crystal, case, theory, result
the second transition state in the aqueous cleavage of the Si-Sb bond of Si(OH)3-SbH2 (a cluster model of antimony-doped silicon) by HF, "3 further explicit waters, etchant at 1 mol/L, associative path; at this point: Si-Sb breaks", ωB97M-V/SMD//B3LYP-D4, Wiberg bond order (WBO) of the silicon–antimony bond to the leaving group 0.36; IAO charge on the central Si atom 1.84 e; IAO-derived partial atomic charge on the Sb being displaced -0.40 e
the first transition state in the aqueous cleavage of the Si-Sb bond of SiH2(OH)-SbH2 (a cluster model of antimony-doped silicon) by NH2O⁻, "3 further explicit waters, etchant at 1 mol/L, associative path; at this point: Si-O forms", ωB97M-V/SMD//B3LYP-D4, Wiberg bond order (WBO) of the silicon–antimony bond to the leaving group 0.94; IAO charge on the central Si atom 0.89 e; IAO-derived partial atomic charge on the Sb being displaced 0.12 e; bond order (Wiberg) of the nascent Si–O bond 0.16